[HSE06] quartz (SiO₂) (No. 154), carbon on the silicon site next to zirconium on the silicon site, charge -1, spin 1/2, about C1 symmetry, nucleus: O with 1 C at 1.37 Å and 1 Si at 1.62 Å, 1.37 Å from the atom with the most spin (remark: a lower, rearranged state exists): a_iso(¹⁷O) = -5.17 MHz, anisotropic ¹⁷O hyperfine coupling constant b (A∥ = a + 2b) = -15.2 MHz, e²qQ/h for ¹⁷O = -8.53 MHz, quadrupolar asymmetry parameter η_Q = 0.59, N↑ − N↓ in the atom's Voronoi cell = 0.078 electrons, net s-electron spin within the atom's projector augmented-wave sphere = 0.001 electrons
[HSE06] monoclinic ZrO₂, niobium on the zirconium site next to yttrium on the zirconium site, charge +1, spin 1/2, about C1 symmetry, nucleus: O with 1 Nb at 1.89 Å, 1 Zr at 2.23 Å and 1 Y at 2.24 Å, 2.86 Å from the atom with the most spin: a_iso(¹⁷O) = -4.80 MHz, anisotropic ¹⁷O hyperfine coupling constant b (A∥ = a + 2b) = -4.22 MHz, e²qQ/h for ¹⁷O = -0.79 MHz, quadrupolar asymmetry parameter η_Q = 0.88, N↑ − N↓ in the atom's Voronoi cell = 0.023 electrons, net s-electron spin within the atom's projector augmented-wave sphere = 0.001 electrons
[r2SCAN on HSE06 geometries] alpha-Al₂O₃ (No. 167), germanium on the aluminum site next to silicon on the aluminum site, charge -1, spin 1/2, about C3 symmetry, nucleus: O with 4 Al at 1.87 to 1.99 Å, 2.81 Å from the atom with the most spin, mean of 3 alike (remark: this charge is never the stable one; in a test radical the isotropic part was over 25% off the all-electron value): a_iso(¹⁷O) = -58.0 MHz, anisotropic ¹⁷O hyperfine coupling constant b (A∥ = a + 2b) = -6.05 MHz
[PBEsol on HSE06 geometries] ordered Hf₀.₅Zr₀.₅O₂ (No. 7), nitrogen on the oxygen site next to scandium on the hafnium site, polar orthorhombic phase, Hf and Zr in alternate (001) planes, charge +1, spin 1/2, on the O site with 2 Hf and 1 Zr at a mean 2.11 Å, about C1 symmetry, nucleus: O with 2 Hf at 2.12 to 2.29 Å and 2 Zr at 2.16 to 2.19 Å, 2.52 Å from the atom with the most spin: a_iso(¹⁷O) = -5.36 MHz, anisotropic ¹⁷O hyperfine coupling constant b (A∥ = a + 2b) = -3.25 MHz, e²qQ/h for ¹⁷O = -1.44 MHz, N↑ − N↓ in the atom's Voronoi cell = 0.018 electrons
[PBEsol on HSE06 geometries] beta-Ga₂O₃ (No. 12), tellurium on the oxygen site, charge +1, spin 1/2, on the O site with 3 Ga at a mean 1.91 Å, about Cs symmetry, nucleus: O with 3 Ga at 1.87 to 1.97 Å, 2.74 Å from the atom with the most spin, mean of 2 alike (remark: this charge is never the stable one): a_iso(¹⁷O) = -43.8 MHz, anisotropic ¹⁷O hyperfine coupling constant b (A∥ = a + 2b) = -16.2 MHz, e²qQ/h for ¹⁷O = 4.62 MHz, N↑ − N↓ in the atom's Voronoi cell = 0.109 electrons
[HSE06] monoclinic HfO2 (P21/c), F on O's site next to Nb on Hf's site, charge +1, spin 1/2, on the O site with 3 Hf at a mean 2.08 Å, about C1 symmetry, nucleus: O with 1 Nb at 2.14 Å and 3 Hf at 2.14 to 2.26 Å, 2.14 Å from the atom with the most spin: a_iso(¹⁷O) = 0.24 MHz, anisotropic ¹⁷O hyperfine coupling constant b (A∥ = a + 2b) = -4.34 MHz, e²qQ/h for ¹⁷O = -0.96 MHz, quadrupolar asymmetry parameter η_Q = 0.26, N↑ − N↓ in the atom's Voronoi cell = 0.032 electrons, p-projected spin magnetization within the atom's PAW sphere = 0.009 electrons
[HSE06] wurtzite ZnO (P63mc), Pd on Zn's site, charge 0, spin 1, about Cs symmetry, nucleus: O with 4 Zn at 1.97 to 1.99 Å, 5.11 Å from the atom with the most spin, mean of 3 alike: a_iso(¹⁷O) = -1.11 MHz, anisotropic ¹⁷O hyperfine coupling constant b (A∥ = a + 2b) = -0.35 MHz, e²qQ/h for ¹⁷O = 0.11 MHz, N↑ − N↓ in the atom's Voronoi cell = 0.003 electrons, p-projected spin magnetization within the atom's PAW sphere = 0.003 electrons
[r2SCAN on HSE06 geometries] rutile GeO₂, aluminum on the germanium site next to a vacancy on the oxygen sublattice, charge 0, spin 1/2, about C2v symmetry, nucleus: O with 3 Ge at 1.87 to 1.91 Å, 1.88 Å from the atom with the most spin, mean of 2 alike (remark: this charge is never the stable one; in a test radical the isotropic part was over 25% off the all-electron value): a_iso(¹⁷O) = -25.6 MHz, anisotropic ¹⁷O hyperfine coupling constant b (A∥ = a + 2b) = -4.20 MHz
[r2SCAN on HSE06 geometries] rutile (TiO₂), fluorine on the oxygen site next to fluorine on the oxygen site, charge 0, spin 1, about C2 symmetry, nucleus: O with 3 Ti at 1.87 to 2.02 Å, 2.02 Å from the atom with the most spin, mean of 2 alike (remark: in a test radical the isotropic part was over 25% off the all-electron value): a_iso(¹⁷O) = 1.97 MHz, anisotropic ¹⁷O hyperfine coupling constant b (A∥ = a + 2b) = -0.89 MHz
[HSE06] rutile SnO2 (P42/mnm), Re on Sn's site, charge +2, spin 1/2, about D2h symmetry, nucleus: O with 1 Re at 1.94 Å and 2 Sn at 2.14 to 2.17 Å, 1.94 Å from the atom with the most spin, mean of 4 alike: a_iso(¹⁷O) = -0.44 MHz, anisotropic ¹⁷O hyperfine coupling constant b (A∥ = a + 2b) = -5.84 MHz, e²qQ/h for ¹⁷O = 3.44 MHz, quadrupolar asymmetry parameter η_Q = 0.46, N↑ − N↓ in the atom's Voronoi cell = 0.035 electrons, p-projected spin magnetization within the atom's PAW sphere = 0.004 electrons
[HSE06] MgO (Fm-3m), Ga on Mg's site next to N on O's site, charge -1, spin 1/2, about C4v symmetry, nucleus: O with 6 Mg at 2.08 to 2.14 Å, 4.91 Å from the atom with the most spin, mean of 4 alike (remark: this charge is never the stable one): a_iso(¹⁷O) = -6.11 MHz, anisotropic ¹⁷O hyperfine coupling constant b (A∥ = a + 2b) = -0.25 MHz, e²qQ/h for ¹⁷O = 0.36 MHz, quadrupolar asymmetry parameter η_Q = 0.18, N↑ − N↓ in the atom's Voronoi cell = 0.002 electrons, net s-electron spin within the atom's projector augmented-wave sphere = 0.001 electrons